Computed values

compound, case, functional, remark, result
(101) surface of α-cristobalite SiO2 with 4.9 Q³ silanols/nm², "band of the O-H stretch of weakly hydrogen-bonded OH bonded to Si (the higher in wavenumber of 2 such; 2 modes per cell) at the reacting site before the step O-SiMe3* + AlMe3 → O-AlMe2* + SiMe4 (earlier: SiMe3(NMe2) binds at O-H and loses NMe2 as HNMe2), 1.6 nm² cell", rev-vdW-DF2, -, mean length of the stretching bonds 0.977 Å
hydroxylated (-111) surface of monoclinic HfO2 with 2.3 terminal OH/nm² and 2.3 bridging OH/nm², "band of the bend of OH bonded to two Hf (the 2nd highest in wavenumber of 3 such; one mode per cell) at the reacting site before the step O-H* + HfCp2Cl2 → O-Hf(C5H5)2Cl* + HCl, 1.3 nm² cell", r2SCAN+rVV10, "not checked against measurements; other bonds also changed, which the equation doesn't show", "infrared intensity (per cell, field normal to the surface) 57 km/mol"